At the HSE06-D3(BJ)//r2SCAN+rVV10 level, the etch step (*Si)2(*SiH)SiBr + H2O(g) → (*Si)2SiBr(OH) + *SiH2 (H2O breaking the Si-Si dimer bond) on Si(100)-(2×1), with one H on each dimer atom (1.18 nm² cell) (remark: r2SCAN+rVV10 missed its lab check on barriers) shows an intrinsic activation barrier (referenced to the adsorbed reactants) of 1.49 eV, a transition state energy E_TS referenced to the free reactants of 1.23 eV, a backward barrier of 1.91 eV and an overall activation energy (maximum energy increase from any state to any subsequent state) of 1.49 eV.